First-principles data

tetragonal MgPtIn<sub>4</sub> (I4/mcm, No. 140) / r2SCAN meta-GGA / reflectance (450 nm): 69 % / reflectance (550 nm): 67 % / reflectance (633 nm): 65 % / reflectance (650 nm): 65 %
monoclinic La<sub>2</sub>HfZrP<sub>4</sub> (P2/m, No. 10) / r2SCAN meta-GGA / reflectance (450 nm): 37 % / reflectance (550 nm): 36 % / reflectance (633 nm): 31 % / reflectance (650 nm): 30 %
hexagonal Tm<sub>5</sub>Ir<sub>3</sub> (P6<sub>3</sub>/mcm, No. 193) / r2SCAN meta-GGA / reflectance (450 nm): 53 % / reflectance (550 nm): 52 % / reflectance (633 nm): 60 % / reflectance (650 nm): 60 %
cubic Mg<sub>3</sub>Ta<sub>2</sub>Al<sub>18</sub> (Fd-3m, No. 227) / r2SCAN meta-GGA / reflectance (450 nm): 68 % / reflectance (550 nm): 66 % / reflectance (633 nm): 68 % / reflectance (650 nm): 68 %
rhombohedral SnGeSb<sub>2</sub> (R-3m, No. 166) / r2SCAN+rVV10 / reflectance (450 nm): 88 % / reflectance (550 nm): 87 % / reflectance (633 nm): 87 % / reflectance (650 nm): 87 %
tetragonal BaMg<sub>6</sub>Ga<sub>2</sub> (P4/mmm, No. 123) / r2SCAN meta-GGA / reflectance (450 nm): 69 % / reflectance (550 nm): 70 % / reflectance (633 nm): 68 % / reflectance (650 nm): 68 %
orthorhombic MoCrNiRu (Pmmm, No. 47) / r2SCAN meta-GGA / reflectance (450 nm): 66 % / reflectance (550 nm): 66 % / reflectance (633 nm): 67 % / reflectance (650 nm): 67 %
YPt2Al2 (I4/mmm) / r2SCAN meta-GGA / reflectance (450 nm): 44 % / reflectance (550 nm): 65 % / reflectance (633 nm): 72 % / reflectance (650 nm): 72 %
monoclinic Mo<sub>3</sub>Ga<sub>8</sub> (C2/m, No. 12) / r2SCAN meta-GGA / reflectance (450 nm): 53 % / reflectance (550 nm): 52 % / reflectance (633 nm): 50 % / reflectance (650 nm): 50 %
cubic La<sub>3</sub>Ni<sub>3</sub>Sb<sub>4</sub> (I-43d, No. 220) / r2SCAN meta-GGA / reflectance (450 nm): 46 % / reflectance (550 nm): 41 % / reflectance (633 nm): 42 % / reflectance (650 nm): 42 %
monoclinic Ba<sub>2</sub>Pd<sub>2</sub>Ga<sub>3</sub> (C2/m, No. 12) / r2SCAN meta-GGA / reflectance (450 nm): 46 % / reflectance (550 nm): 52 % / reflectance (633 nm): 50 % / reflectance (650 nm): 50 %
LaRh3BAs (Cmcm) / r2SCAN meta-GGA / reflectance (450 nm): 45 % / reflectance (550 nm): 47 % / reflectance (633 nm): 49 % / reflectance (650 nm): 50 %
rhombohedral AuSn<sub>3</sub>Te<sub>4</sub> (R3m, No. 160) / r2SCAN+rVV10 / reflectance (450 nm): 59 % / reflectance (550 nm): 62 % / reflectance (633 nm): 61 % / reflectance (650 nm): 60 %
orthorhombic Sr<sub>2</sub>PdSi (Amm2, No. 38) / r2SCAN meta-GGA / reflectance (450 nm): 42 % / reflectance (550 nm): 45 % / reflectance (633 nm): 51 % / reflectance (650 nm): 52 %
tetragonal Zr<sub>4</sub>AuZn (P4/mmm, No. 123) / r2SCAN meta-GGA / reflectance (450 nm): 59 % / reflectance (550 nm): 56 % / reflectance (633 nm): 56 % / reflectance (650 nm): 57 %
monoclinic Ba<sub>2</sub>Ga<sub>2</sub>Al<sub>3</sub> (C2/m, No. 12) / r2SCAN meta-GGA / reflectance (450 nm): 53 % / reflectance (550 nm): 50 % / reflectance (633 nm): 50 % / reflectance (650 nm): 50 %
Mg2Zn3 (Fdd2) / r2SCAN meta-GGA / reflectance (450 nm): 84 % / reflectance (550 nm): 85 % / reflectance (633 nm): 86 % / reflectance (650 nm): 86 %
tetragonal VAlGe (P4/nmm, No. 129) / r2SCAN meta-GGA / reflectance (450 nm): 50 % / reflectance (550 nm): 44 % / reflectance (633 nm): 49 % / reflectance (650 nm): 49 %
tetragonal Pt<sub>9</sub>Al<sub>2</sub>Sb (P4/mmm, No. 123) / r2SCAN meta-GGA / reflectance (450 nm): 61 % / reflectance (550 nm): 63 % / reflectance (633 nm): 61 % / reflectance (650 nm): 61 %
hexagonal Au<sub>10</sub>In<sub>3</sub> (P6<sub>3</sub>/m, No. 176) / r2SCAN meta-GGA / reflectance (450 nm): 62 % / reflectance (550 nm): 61 % / reflectance (633 nm): 75 % / reflectance (650 nm): 78 %
orthorhombic Y<sub>2</sub>RhAgGa<sub>4</sub> (Amm2, No. 38) / r2SCAN meta-GGA / reflectance (450 nm): 46 % / reflectance (550 nm): 49 % / reflectance (633 nm): 54 % / reflectance (650 nm): 54 %
tetragonal Ba<sub>2</sub>MgIn<sub>3</sub>Al<sub>4</sub> (P-4m2, No. 115) / r2SCAN meta-GGA / reflectance (450 nm): 62 % / reflectance (550 nm): 59 % / reflectance (633 nm): 61 % / reflectance (650 nm): 60 %
tetragonal Sr<sub>2</sub>Pt<sub>4</sub>Ga<sub>3</sub>Ge (P-4m2, No. 115) / r2SCAN meta-GGA / reflectance (450 nm): 54 % / reflectance (550 nm): 65 % / reflectance (633 nm): 64 % / reflectance (650 nm): 64 %
cubic BaAg<sub>4</sub>F<sub>12</sub> (Im-3m, No. 229) / r2SCAN meta-GGA / reflectance (450 nm): 56 % / reflectance (550 nm): 82 % / reflectance (633 nm): 81 % / reflectance (650 nm): 81 %
HfNb4Ir5 (P4/mmm) / r2SCAN meta-GGA / reflectance (450 nm): 59 % / reflectance (550 nm): 56 % / reflectance (633 nm): 50 % / reflectance (650 nm): 49 %
A15 niobium-germanium / r2SCAN meta-GGA / reflectance (450 nm): 54 % / reflectance (550 nm): 56 % / reflectance (633 nm): 57 % / reflectance (650 nm): 57 %
Na3CeF8 (Pm-3m) / r2SCAN meta-GGA / reflectance (450 nm): 4 % / reflectance (550 nm): 3 % / reflectance (633 nm): 2 % / reflectance (650 nm): 2 %
hexagonal Sc<sub>2</sub>MnCo<sub>3</sub> (P6<sub>3</sub>/mmc, No. 194) / r2SCAN meta-GGA / reflectance (450 nm): 55 % / reflectance (550 nm): 57 % / reflectance (633 nm): 58 % / reflectance (650 nm): 58 %
Pd6ZnAs2 (C2/m) / r2SCAN meta-GGA / reflectance (450 nm): 50 % / reflectance (550 nm): 58 % / reflectance (633 nm): 62 % / reflectance (650 nm): 63 %
orthorhombic La<sub>6</sub>CuZn<sub>5</sub> (Immm, No. 71) / r2SCAN meta-GGA / reflectance (450 nm): 63 % / reflectance (550 nm): 62 % / reflectance (633 nm): 57 % / reflectance (650 nm): 57 %
Sc2Co (I4/mmm) / r2SCAN meta-GGA / reflectance (450 nm): 44 % / reflectance (550 nm): 47 % / reflectance (633 nm): 51 % / reflectance (650 nm): 50 %
rhombohedral Zn<sub>4</sub>TlP<sub>3</sub> (R-3m, No. 166) / r2SCAN meta-GGA / reflectance (450 nm): 47 % / reflectance (550 nm): 40 % / reflectance (633 nm): 38 % / reflectance (650 nm): 37 %